Relaxed structures from a DFT study of these cases:
- cleavage on the (11-20) plane of TaN (P-62m); ε-phase structure
- the (11-20) surface of TaN (P-62m); ε-phase structure, cut between atomic planes 1.58 Å apart, with N outermost on one side and Ta on the other

They can include metastable forms, forms that only their symmetry keeps from distorting, and reference structures, such as a clean host or a free molecule. Many lattices were held, and may come from another functional. Learned potentials proposed many of the starting structures, and made any amorphous part.

A slab (18 N and 18 Ta atoms), relaxed in r2SCAN with the first 9 atoms held:
36
Lattice="2.9092 0 0 0 9.0084 0 0 0 28.6" pbc="T T F"
Ta 0 0 13.492
Ta 1.455 3.003 13.492
Ta 1.455 6.006 13.492
N 0 4.504 14.051
N 0 1.768 14.512
N 0 7.241 14.512
Ta 1.455 1.501 16.092
Ta 0 4.504 16.092
Ta 1.455 7.507 16.092
N 0 0 6.571
Ta 0 0 8.367
Ta 1.455 3.016 8.444
Ta 1.455 5.993 8.444
N 0 4.504 8.474
N 0 1.823 9.364
N 0 7.185 9.364
Ta 0 4.504 10.785
Ta 1.455 1.503 10.918
Ta 1.455 7.505 10.918
N 0 0 11.454
N 0 2.779 11.901
N 0 6.229 11.901
N 0 0 16.663
N 0 2.738 17.098
N 0 6.27 17.098
Ta 0 0 18.73
Ta 1.455 3 18.681
Ta 1.455 6.008 18.681
N 0 4.504 19.283
N 0 1.786 19.681
N 0 7.222 19.681
Ta 1.455 1.618 21.273
Ta 0 4.504 21.334
Ta 1.455 7.39 21.273
N 0 2.704 22.187
N 0 6.304 22.187

A slab (18 N and 18 Ta atoms), relaxed in r2SCAN with the first 12 atoms held:
36
Lattice="2.9092 0 0 0 9.0084 0 0 0 26.5" pbc="T T F"
Ta 1.455 1.501 11.451
Ta 0 4.504 11.451
Ta 1.455 7.507 11.451
N 0 0 12.011
N 0 2.737 12.471
N 0 6.272 12.471
Ta 0 0 14.051
Ta 1.455 3.003 14.051
Ta 1.455 6.006 14.051
N 0 4.504 14.611
N 0 1.768 15.072
N 0 7.241 15.072
Ta 0 4.504 6.206
N 0 0 6.356
Ta 1.455 1.516 6.412
Ta 1.455 7.492 6.412
N 0 2.824 7.307
N 0 6.184 7.307
Ta 0 0 8.729
Ta 1.455 3.015 8.873
Ta 1.455 5.994 8.873
N 0 4.504 9.437
N 0 1.723 9.852
N 0 7.285 9.852
Ta 1.455 1.508 16.654
Ta 0 4.504 16.669
Ta 1.455 7.501 16.654
N 0 0 17.216
N 0 2.74 17.659
N 0 6.268 17.659
Ta 0 0 19.278
Ta 1.455 2.965 19.33
Ta 1.455 6.043 19.33
N 0 4.504 19.78
N 0 1.745 20.163
N 0 7.263 20.163

A slab (18 N and 18 Ta atoms), relaxed in r2SCAN with the first 9 atoms held:
36
Lattice="2.9092 0 0 0 9.0084 0 0 0 28.1" pbc="T T F"
Ta 1.455 1.501 13.031
Ta 0 4.504 13.031
Ta 1.455 7.507 13.031
N 0 0 13.591
N 0 2.737 14.051
N 0 6.272 14.051
Ta 0 0 15.631
Ta 1.455 3.003 15.631
Ta 1.455 6.006 15.631
N 0 6.353 6.628
Ta 0 4.678 7.687
Ta 1.455 7.338 7.819
Ta 1.455 1.517 7.923
N 0 8.975 8.122
N 0 2.757 8.827
N 0 6.253 9.006
Ta 0 8.992 10.301
Ta 1.455 3 10.408
Ta 1.455 5.991 10.513
N 0 4.481 11.013
N 0 1.72 11.411
N 0 7.28 11.454
N 0 4.507 16.199
N 0 1.766 16.644
N 0 7.244 16.642
Ta 1.455 1.515 18.23
Ta 0 4.519 18.248
Ta 1.455 7.508 18.222
N 0 0.005 18.809
N 0 2.742 19.229
N 0 6.312 19.27
Ta 1.455 5.884 20.776
Ta 0 8.904 20.821
Ta 1.455 2.873 20.856
N 0 4.486 21.354
N 0 1.621 21.674

A slab (18 N and 18 Ta atoms), relaxed in r2SCAN with the first 9 atoms held:
36
Lattice="2.9092 0 0 0 9.0084 0 0 0 28.6" pbc="T T F"
Ta 2.909 0 13.492
Ta 1.454 3.003 13.492
Ta 1.454 6.006 13.492
N 2.909 4.504 14.051
N 2.909 1.768 14.512
N 2.909 7.241 14.512
Ta 1.454 1.501 16.092
Ta 2.909 4.504 16.092
Ta 1.454 7.507 16.092
N 1.454 1.169 7.174
N 2.909 7.256 7.489
Ta 2.909 0.182 8.003
Ta 1.454 3.005 8.431
Ta 1.454 6.228 8.432
N 2.909 4.583 8.571
N 2.909 1.751 9.422
Ta 2.909 4.575 10.763
Ta 1.454 1.503 10.938
Ta 1.454 7.475 10.917
N 2.909 8.994 11.443
N 2.909 2.798 11.894
N 2.909 6.257 11.929
N 2.909 -0.001 16.649
N 2.909 2.75 17.108
N 2.909 6.258 17.106
Ta 2.909 0.001 18.708
Ta 1.454 2.991 18.698
Ta 1.454 6.016 18.699
N 2.909 4.504 19.518
N 2.909 1.764 19.666
N 2.909 7.245 19.663
Ta 1.454 1.652 21.214
Ta 1.454 7.357 21.212
Ta 1.454 4.505 21.301
N 2.909 3.008 21.949
N 2.909 6.003 21.948

A slab (18 N and 18 Ta atoms), relaxed in r2SCAN with the first 9 atoms held:
36
Lattice="2.9092 0 0 0 9.0084 0 0 0 28.1" pbc="T T F"
Ta 1.457 1.501 13.031
Ta 0.002 4.504 13.031
Ta 1.457 7.507 13.031
N 0.002 0 13.591
N 0.002 2.737 14.051
N 0.002 6.272 14.051
Ta 0.002 0 15.631
Ta 1.457 3.003 15.631
Ta 1.457 6.006 15.631
N 1.457 5.954 6.708
N 1.457 3.28 6.968
Ta 0.002 4.716 7.481
Ta 1.457 7.522 7.938
Ta 1.457 1.692 8.018
N 0.002 0.054 8.103
N 0.002 6.259 8.926
Ta 0.002 0.058 10.343
Ta 1.457 2.974 10.471
Ta 1.457 6.009 10.465
N 0.002 4.491 10.977
N 0.002 7.288 11.433
N 0.002 1.753 11.471
N 0.002 4.507 16.201
N 0.002 1.765 16.646
N 0.002 7.244 16.643
Ta 1.457 1.517 18.234
Ta 0.002 4.519 18.25
Ta 1.457 7.502 18.222
N 0.002 0.002 18.807
N 0.002 2.741 19.233
N 0.002 6.308 19.271
Ta 1.457 5.885 20.78
Ta 0.002 8.904 20.817
Ta 1.457 2.871 20.862
N 0.002 4.483 21.357
N 0.002 1.618 21.68

A slab (18 N and 18 Ta atoms), relaxed in r2SCAN with the first 12 atoms held:
36
Lattice="2.9092 0 0 0 9.0084 0 0 0 26.5" pbc="T T F"
Ta 1.454 1.501 11.451
Ta 0 4.504 11.451
Ta 1.454 7.507 11.451
N 0 0 12.011
N 0 2.737 12.471
N 0 6.272 12.471
Ta 0 0 14.051
Ta 1.454 3.003 14.051
Ta 1.454 6.006 14.051
N 0 4.504 14.611
N 0 1.768 15.072
N 0 7.241 15.072
N 0 3.01 5.701
N 0 5.998 5.701
Ta 1.454 4.504 5.971
N 0 0 6.498
Ta 1.454 1.648 6.475
Ta 1.454 7.361 6.475
Ta 0 0 8.719
Ta 1.454 2.958 8.893
Ta 1.454 6.051 8.893
N 0 4.504 9.355
N 0 1.739 9.894
N 0 7.27 9.894
Ta 1.454 1.515 16.663
Ta 0 4.504 16.654
Ta 1.454 7.493 16.663
N 0 0 17.482
N 0 2.756 17.634
N 0 6.253 17.634
Ta 1.454 2.966 19.238
Ta 1.454 6.043 19.238
Ta 1.454 0 19.273
N 0 4.504 19.772
N 0 1.489 19.887
N 0 7.519 19.887
